Calculated properties

Q: What does HSE06 (with r2SCAN's spin-orbit coupling added) give for CaSnTe2 (C2/c) (gap: HSE06, wavelength: 1064, thickness: 500)?
A: The calculated band gap including spin-orbit coupling is 1.56 eV and the calculated difference between the minimum direct and fundamental band gaps including spin–orbit coupling is 0.08 eV.

Q: What does r2SCAN+rVV10 give for MgHgSn2P4 (I-42m) (temperature: 300)?
A: The average LTC at room temperature excluding isotope scattering, from r2SCAN Boltzmann transport calculations is 6.00 W m-1 K-1, the Γ_4ph/Γ_total of heat-carrying phonons (r2SCAN+vdW, 300 K) is 22 % and the phonon MFP at 50% of cumulative κL at room temperature from the Boltzmann transport equation with r2SCAN is 59.4 nm.